Calculations on ordered Mg0.25Cd0.25Zn0.5O (Amm2) with GW (G₀W₀@PBE) yield a calculated Eg^dir of 1.606 eV. Calculations on HfSi3C4 (P3m1) (pressure: 6 GPa) with WC yield a calculated Eg^dir of 0.837 eV.